Simulation summary

formula, space group, system, theory, result
SnPb3Se2Te2, "P4/mmm, No. 123", -, MS1, ΔHf -0.4 eV per atom
Al4NiCo5Ti2, "I4/mmm, No. 139", +1.5% [001] uniaxial strain, SevenNet-0 (machine-learned potential), volume 12 Å3/atom